First-principles data

Within r²SCAN+U, the (001) surface of Na3CrF6 [P21/c] is found to have a surface energy σ of 0.57 J/m².

The (210) surface plane of FeCoSi [#62] was studied in DFT-r2SCAN, where its surface energy σ equals 1.83 J/m².

The (110) surface plane of orthorhombic perovskite TbRhO3 was studied in r²SCAN+U, where its surface energy σ equals 2.04 J/m².

The (103) surface plane of CaAu2Cd5 [#71] was studied in DFT-PBEsol, where its surface energy σ equals 0.68 J/m².

Within r²SCAN+rVV10, the (100) surface plane of CaPdSb [#62] is found to have a surface energy σ of 1.08 J/m².

The (110) surface plane of Ti5CuSb2 [#140] was studied in DFT-r2SCAN, where its surface energy σ equals 1.35 J/m².

Within DFT-r2SCAN, the (20-21) surface plane of KBaP [#189] is found to have a surface energy σ of 0.43 J/m².

The (100) surface plane of Fe9Co7 [#221] was studied in DFT-r2SCAN, where its surface energy σ equals 3.02 J/m².

Within r²SCAN+rVV10, the (110) surface plane of Zn2SiO5 [#44] is found to have a surface energy σ of 1.17 J/m².

Within DFT-r2SCAN, the (105) surface plane of BaLa2Ta2N6 [#139] is found to have a surface energy σ of 0.95 J/m².

The (11-22) surface plane of Hf3Nb2Ga3 [#193] was studied in DFT-r2SCAN, where its surface energy σ equals 2.22 J/m².

Within DFT-r2SCAN, the (21-30) surface of C14 ZrFe2 [P63/mmc] is found to have a surface energy σ of 2.48 J/m².